Simulation summary

amorphous In-Ga-Zn oxide (In:Ga:Zn = 3:1:1), O atom (bonded to 3 In and 1 Zn at 2.02 to 2.33 Å), defect-free, quenched sample 5 | r²SCAN with semicore states (remark: such values missed their lab check; a learned potential made the glass) | oxygen-17 quadrupolar coupling C_Q: 4.86 MHz
Mo_3 supported on adsorbate-free hexagonal-phase La2O3(0001), no chemical reaction with the support | r²SCAN+rVV10 (remark: this method missed its lab check) | E(heaped or upright) − E(flat-lying): 1.74 eV
amorphous In-Ga-Zn oxide (In:Ga:Zn = 1:4:1), Ga atom (bonded to 5 O; 3.89 Å from the defect) at an O vacancy holding one H (charge +1; as H on metal; the missing O was bonded to 2 Ga and 1 Zn; nearest metals Zn at 1.6 Å, Ga at 1.7 Å, Ga at 3.1 Å, Ga at 3.1 Å and Ga at 3.3 Å) | DFT (r2SCAN) (remark: such values missed their lab check; a learned potential made the glass) | ⁷¹Ga C_Q: -13.4 MHz | EFG asymmetry parameter η: 0.67
In2O3 in the amorphous state, In atom (bonded to 6 O at 2.07 to 2.57 Å), pristine structure from quench run 6 | r²SCAN with semicore states (remark: such values missed their lab check, which had only other elements; a learned potential made the glass) | ¹¹⁵In nuclear quadrupole coupling constant (C_Q): -176 MHz